DFT results

[the study of doping limits (r²SCAN, against HSE06's band edges)] orthorhombic O20Pb3Pt2Sn5 in Cmmm: n-type Fermi-level limit below EC = -1.27 eV
[r²SCAN+rVV10] orthorhombic BaS4Ta2 in Pbcm: magnetic moment = 0.0 μB per atom
[r²SCAN+rVV10] tetragonal In5Mg3Te12Tl in I-4, Ag interstitial defect (Ag_i) (remark: may include the filling of a band): binding energy (BE) of one additional Ag atom = -0.53 eV
[r²SCAN+rVV10] Zn3BeTe4 in I-42m: ρ = 5.59 g/cm³, cohesive energy Ec = 2.88 eV/atom
[BEEF-vdW] tetragonal CoGa5Ti in P4/mmm, H interstitial defect (H_i): binding energy (BE) of one additional H atom = -1.00 eV, partial atomic volume of a single added H atom = 3.9 Å3, net spin moment change of the simulation cell after inserting one hydrogen atom = 0.00 Bohr magnetons
[DD-r²SCANH with spin-orbit coupling] monoclinic O9Ta2Ti2 in C2/c: Eg^dir − Eg (DD-r2SCANH) = 0.00 eV
[DFT (r2SCAN)] tetragonal CaGa4Nb2 in I4/mmm: magnetic moment = 0.0 μB per atom
[DFT (r2SCAN)] cubic Co27LuMn26 in Pm-3m: volume = 12 Å³/atom
[hybrid DFT (HSE06)] Na2Sr3(O2)4 in C2/m: ΔEf = -1.6 eV/atom
[r²SCAN+rVV10] rhombohedral IPbSbSeTe in R-3m: ρ = 6.57 g/cm³, E_compound − E_competing phases = 15 meV/atom, cohesive energy Ec = 2.95 eV/atom
[DFT (r2SCAN)] tetragonal Dy3IO4 in P4/mmm: ΔEf = -3.5 eV/atom
[DFT (r2SCAN)] antiperovskite CdNNi3: ρ = 9.03 g/cm³, E_compound − E_competing phases = -88 meV/atom, cohesive energy Ec = 4.06 eV/atom, Fermi-level density of states = 0.50 per eV per atom
[DFT (r2SCAN)] tetragonal Ba3Ru8Sc10 in P4/mmm: ΔEf = -0.4 eV/atom
[DFT (r2SCAN)] cubic Pt12YZn3 in Im-3m, (211)-oriented surface: surface energy = 1.8 J m⁻²
[DFT (r2SCAN)] triclinic BiBr2ClSSe3W2 in P1: volume = 27 Å³/atom
[r²SCAN+rVV10] cubic FrPaS3 in Pm-3m: magnetic moment = 0.0 μB per atom